Formula	System	Theory	Remark	Result
subsurface nitrogen occupying an interstitial position in W(110)	the most weakly bound atom of an adsorbed layer of 10.5 N atoms/nm² (6 per cell), with the others left on the surface, most stable site 2.15 to 4.3 Å deep	rev-vdW-DF2	-	height of N above the clean surface's top atoms -3.20 Å; distance from N to the nearest W 1.96 Å; distance from N to the nearest other N of the layer 4.59 Å; Bader charge of N -1.54 e
atomic N on the Pt(111) surface	the most weakly bound atom of an adsorbed layer of 10.6 N atoms/nm² (5 per cell), with the others left on the surface, most stable site	rev-vdW-DF2	metastable, as a structure with two adatoms bonded lies lower	height of N above the clean surface's top atoms 1.28 Å; distance from N to the nearest Pt 1.95 Å; distance from N to the nearest other N of the layer 2.56 Å; Bader charge of N -0.49 e